Calculated properties

compound & space group & functional & remark & result \\
\hline
ordered CaHf$_{0.5}$Zr$_{0.5}$As$_2$ & P2/m, monoclinic & DFT (r2SCAN) & - & bulk modulus 78 GPa \\
Mg$_2$Rh$_5$P$_3$ & Cmc2$_1$, orthorhombic & DFT (r2SCAN) & - & states at the Fermi level 0.29 per eV per atom \\
TiTaSe$_4$ & C2/m, monoclinic & r²SCAN+rVV10 & - & wavelength (dip in reflectance) 460 nm; reflectance (dip in reflectance) 22 % \\
La$_4$Y$_{15}$Sc & P4/mmm, tetragonal & DFT (r2SCAN) & - & largest spin moment within a sphere 0.74 μB \\
AuNbSe$_2$ & P6$_3$/mmc, hexagonal & DFT (r2SCAN) & - & absorption of a small sphere in water (400 to 700 nm) 8.1 μm²/μm³; absorption of a small sphere in water (700 to 1350 nm) 3.7 μm²/μm³ \\
Sm$_5$O$_4$(SeO$_3$)$_2$Cl$_3$ & C2/m, monoclinic & DFT (r2SCAN) & 4f levels left out & energy above hull 6 meV/atom; density 5.70 g/cm³ \\
Y$_5$IrS$_4$ & I4/mmm, tetragonal & DFT (r2SCAN) & - & mean Bader charge (Y) 1.76 e; mean Bader charge (Ir) -2.20 e; mean Bader charge (S) -1.65 e \\
Hf$_4$Pd$_{15}$In & P4/mmm, tetragonal & DFT (r2SCAN) & - & states at Fermi level with spin-orbit coupling 0.09 per eV per atom \\
K$_2$CaV$_2$O$_7$ & P$\bar{1}$, triclinic & DFT (r2SCAN) & - & mean Bader charge (K) 0.87 e; mean Bader charge (Ca) 1.65 e; mean Bader charge (V) 2.24 e; mean Bader charge (O) -1.12 e \\
Sr$_2$InGeS$_5$ & Cmc2$_1$, orthorhombic & DFT (r2SCAN) & - & nearest neighbours (Ge–S) 2.24 Å; nearest neighbours (In–S) 2.49 Å; nearest neighbours (Sr–S) 3.02 Å \\
ordered BaMg$_{0.5}$Zn$_{1.5}$Ag$_2$ & P$\bar{4}$m2, tetragonal & DFT (r2SCAN) & - & bulk modulus 47 GPa \\
SrInAlTe4 & P4/nbm & r²SCAN+rVV10 & - & shear modulus 15.7 GPa; Young's modulus 39.5 GPa; Poisson ratio 0.25; density 5.04 g/cm³; hydrostatic bulk modulus 26.4 GPa; universal anisotropy index 0.33 \\
Ti6Co2Rh & Immm & DFT (r2SCAN) & - & plasma frequency 1.75 eV; rms Fermi velocity 1.44 ×10⁵ m/s; resistivity times mean free path 25.4 ×10⁻¹⁶ Ω m²; lowest plasma frequency 1.72 eV; highest plasma frequency 1.81 eV; resistivity times mean free path along best axis 23.6 ×10⁻¹⁶ Ω m² \\
Na$_2$SnIr$_2$S$_6$ & C2/m, monoclinic & DFT (r2SCAN) & - & calculated least direct gap 2.15 eV; calculated band gap with spin-orbit coupling 1.96 eV \\
Ba$_3$Al$_2$S$_6$ & C2/c, monoclinic & r²SCAN+rVV10 & - & electron mass (at 13° from c) 1.3 m_e; electron mass (along b) 1.4 m_e; electron mass (at 13° from the normal to the bc plane) 3.0 m_e \\
Ca$_2$Pd$_3$PtGe$_4$ & P$\bar{4}$m2, tetragonal & DFT (r2SCAN) & - & plasma frequency 5.16 eV; rms Fermi velocity 6.67 ×10⁵ m/s; resistivity times mean free path 12.7 ×10⁻¹⁶ Ω m²; lowest plasma frequency 3.21 eV; highest plasma frequency 5.90 eV; resistivity times mean free path along best axis 9.43 ×10⁻¹⁶ Ω m² \\